Calculated properties

compound & space group & method & enthalpy of formation [eV per atom] & measured \\
\hline
CaSiF6 & R-3 & r²SCAN & -3.77 & CaSiF6 (tetragonal): formation enthalpy -2824 kJ/mol (298.15 K) \\